compound  case  functional  remark  mean tilt of the tails from the surface normal [degrees]
bare Ag(111)  ordered monolayer of the phosphonic acid C18H39O3P (R-PO(OH)2 → RPO3* + H2, R = octadecyl), 3.97 molecules per nm², 2 per cell  rev-vdW-DF2  this kind of calculation missed its lab check; such tilts were far too large  45
bare Ir(111)  ordered monolayer of the sulfonic acid C4H10O3S (R-SO3H → RSO3* + ½ H2, R = butyl), 4.49 molecules per nm², 2 per cell  rev-vdW-DF2  this kind of calculation missed its lab check; such tilts were far too large  34